Within r2SCAN (on a learned potential's structure, cutoff ev: 520, lead ang: 30, mesh ang: 28, transmission mesh ang: 130), the Ru(10-12) GB with C_i at site 1 is found to have a specific resistance of 0.667 fΩ m².